Simulation summary

According to HSE06+D3(BJ), C4H9NO4Se in Pc (P = 3 GPa) has a computed direct gap Eg,dir of 5.093 eV and a hole eff. mass (directional harmonic avg.) of 1.554 m₀.

According to vdW-DF-C09, AlYCl6 in C2 has a computed direct gap Eg,dir of 4.476 eV.

According to GW (G0W0 from PBE), Na4HgP2 in R-3m (+1.5% uniaxial strain along [0001]) has a computed direct gap Eg,dir of 1.938 eV.

According to r2SCAN0, LuYH2O2S2 in Pm has a computed direct gap Eg,dir of 5.332 eV.

At the HSE06+D3(BJ) level, Ga4In2Te3S3 in Cm (shear strain of +2.25% between the [010] and [001] directions) shows a computed direct gap Eg,dir of 1.869 eV.

At the HSE06+D3 level, Ta2Se5 in Pmmn (-1% biaxial strain in the (001) plane) shows a computed direct gap Eg,dir of 1.408 eV, a strain energy Es of 1.881 meV/atom and a mean in-plane stress σ∥ (positive = tensile) of -0.752 GPa.

At the HSE level, ZnInGaSe3Te in P1 (+2.4% uniaxial strain along [100]) shows a computed direct gap Eg,dir of 1.940 eV, a hole eff. mass (directional harmonic avg.) of 0.354 m₀, a strain energy Es of 1.498 meV/atom and a longitudinal stress in uniaxial tension (+) or compression (−) of 0.835 GPa.

At the evGW0@r2SCAN level, VCa3N3 in Cmcm shows a computed direct gap Eg,dir of 1.414 eV.